Computed values

Within r²SCAN, CuFe2O4 (space group Cm) is found to have a decomposition energy (negative if stable) of 70 meV/atom and a density of states at the Fermi level of 0.11 per eV per atom.

MnV2O5 (space group C2/c) was studied in r2SCAN+U, where its decomposition energy (negative if stable) equals 32 meV/atom.

Within GGA-PBE, Be2Cu5Si5Y3 (space group Imm2, orthorhombic) is found to have a decomposition energy (negative if stable) of 36 meV/atom, an atomisation energy per atom of 4.55 eV per atom and a density of states at the Fermi level of 0.24 per eV per atom.

Ba3CuO5Sr (space group Pmmn, orthorhombic) was studied in r²SCAN, where its decomposition energy (negative if stable) equals 22 meV/atom.

Within GGA-PBE, BaMgS4Sn (space group I-4, tetragonal) is found to have a decomposition energy (negative if stable) of 11 meV/atom.

Within r2SCAN+rVV10, BaCsInTe5Th (space group Cmc2_1, orthorhombic) is found to have a decomposition energy (negative if stable) of 38 meV/atom.

CuO6P2 (space group I4_122, tetragonal) was studied in GGA-PBE, where its decomposition energy (negative if stable) equals -22 meV/atom.

Cd2N3Ti4 (space group P-3m1, trigonal) was studied in r²SCAN, where its decomposition energy (negative if stable) equals 20 meV/atom and its density of states at the Fermi level equals 0.55 per eV per atom.

Within r²SCAN, IrO6Rb2Ti (space group Cmc2_1, orthorhombic) is found to have a decomposition energy (negative if stable) of 44 meV/atom.

Within r²SCAN, BaC2HgO6 (space group P2_1/c, monoclinic) is found to have a decomposition energy (negative if stable) of 1 meV/atom.

PaO2I (space group P-3m1) was studied in r2SCAN+rVV10, where its decomposition energy (negative if stable) equals -54 meV/atom.

Within r²SCAN, CsHO4S (space group P1, triclinic) is found to have a decomposition energy (negative if stable) of 7 meV/atom.